Hg(OH)F [P2$_{1}$2$_{1}$2$_{1}$, orthorhombic] / r²SCAN / field gradient Vzz (O) -7.58 ×10²¹ V/m² / field gradient's asymmetry (O) 0.12 / quadrupole coupling size (O) 4.69 MHz / highest NQR line (O) 1.40 MHz / field gradient Vzz (H) 2.25 ×10²¹ V/m² / field gradient's asymmetry (H) 0.06
Tb$_{7}$MnI$_{12}$ [R$\bar{3}$, rhombohedral] / r2SCAN+rVV10 / field gradient Vzz (Mn) -0.47 ×10²¹ V/m² / field gradient's asymmetry (Mn) 0.00 / quadrupole coupling size (Mn) 3.78 MHz / highest NQR line (Mn) 1.13 MHz
RbUGeO$_{5}$ [C2/c, monoclinic] / r2SCAN+U / field gradient Vzz (Rb) 6.27 ×10²¹ V/m² / field gradient's asymmetry (Rb) 0.79 / quadrupole coupling size (Rb) 20.2 MHz / highest NQR line (Rb) 11.1 MHz / field gradient Vzz (Ge) -1.55 ×10²¹ V/m² / field gradient's asymmetry (Ge) 0.66
ZrCu$_{4}$Ag [F$\bar{4}$3m, cubic] / r²SCAN / field gradient Vzz (Zr) 0.00 ×10²¹ V/m² / field gradient Vzz (Cu) -5.29 ×10²¹ V/m² / field gradient's asymmetry (Cu) 0.00 / quadrupole coupling size (Cu) 28.2 MHz / highest NQR line (Cu) 14.1 MHz / field gradient Vzz (Ag) 0.00 ×10²¹ V/m²
Ac$_{2}$MgGa$_{7}$ [P$\bar{4}$m2, tetragonal] / r²SCAN / field gradient Vzz (Ac) 10.7 ×10²¹ V/m² / field gradient's asymmetry (Ac) 0.56 / field gradient Vzz (Mg) -1.42 ×10²¹ V/m² / field gradient's asymmetry (Mg) 0.00 / quadrupole coupling size (Mg) 6.83 MHz / highest NQR line (Mg) 2.05 MHz
BaBe$_{2}$Ge$_{2}$O$_{7}$ [Pmn2$_{1}$, orthorhombic] / r²SCAN / field gradient Vzz (Ba) -2.68 ×10²¹ V/m² / field gradient's asymmetry (Ba) 0.63 / quadrupole coupling size (Ba) 15.3 MHz / highest NQR line (Ba) 8.14 MHz / field gradient Vzz (Be) -0.21 ×10²¹ V/m² / field gradient's asymmetry (Be) 0.54
Sr$_{2}$ScPd$_{3}$Sb$_{4}$ [P$\bar{4}$m2, tetragonal] / r²SCAN / field gradient Vzz (Sr) 1.98 ×10²¹ V/m² / field gradient's asymmetry (Sr) 0.35 / quadrupole coupling size (Sr) 14.6 MHz / highest NQR line (Sr) 2.40 MHz / field gradient Vzz (Sc) 0.37 ×10²¹ V/m² / field gradient's asymmetry (Sc) 0.00
ScHf2TaCo8 [R3m] / r²SCAN / field gradient Vzz (Sc) 0.63 ×10²¹ V/m² / field gradient's asymmetry (Sc) 0.00 / quadrupole coupling size (Sc) 3.35 MHz / highest NQR line (Sc) 0.717 MHz / field gradient Vzz (Ta) -5.36 ×10²¹ V/m² / field gradient's asymmetry (Ta) 0.00